Compound & System & Method & Remark & Result \\
\hline
In and Y co-doped wurtzite AlN (16.7% and 16.7% of cation sites, respectively) & 0 GPa, one Al$_{32}$In$_8$Y$_8$N$_{48}$ quasirandom supercell, spatially uniform +P to −P switching through P6_3/mmc & r2SCAN+rVV10 & not checked against measurements & energy barrier to polarisation reversal, ΔE$_b$ 259.3 meV per formula unit; relative energy of the reversed state (initial state = 0, dopants not redistributed) 0.1 meV per formula unit; half the switched polarization along c 116.9 μC/cm² \\
polar Pca2₁ phase of HfO$_2$ with 3.12 cat.% Sr and compensating vacancies on 1.56% of O sites & (001)-oriented film at +2% biaxial strain, single Hf$_{31}$SrO$_{63}$ special quasirandom structure, lowest unconstrained polarization-switching path found for 32 formula units & DFT-PBEsol & not checked against measurements; the path passes a structure below both polar states; its saddle is one of uniform reversal & energy barrier to polarisation reversal, ΔE$_b$ 16.9 meV per formula unit \\
polar Pca2₁ phase of Hf$_{0.5}$Zr$_{0.5}$O$_2$ with 6.25 cat.% Er and compensating vacancies on 1.56% of O sites & (001)-oriented film at -2% biaxial strain, single Hf$_{15}$Zr$_{15}$Er$_2$O$_{63}$ special quasirandom structure, lowest unconstrained polarization-switching path found for 32 formula units & DFT (LDA) & not checked against measurements; the path passes a structure below both polar states & energy barrier to polarisation reversal, ΔE$_b$ 30.9 meV per formula unit \\
Y-doped wurtzite Al$_{0.67}$Sc$_{0.33}$N with Y on 16.7% of cation sites & (0001) film, -1% biaxial strain, Al$_{24}$Sc$_{16}$Y$_8$N$_{48}$ SQS cell, homogeneous polarization switching via the h-BN-like structure & DFT (r2SCAN) & not checked against measurements & energy barrier to polarisation reversal, ΔE$_b$ 239.2 meV per formula unit; relative energy of the reversed state (initial state = 0, dopants not redistributed) -1.0 meV per formula unit \\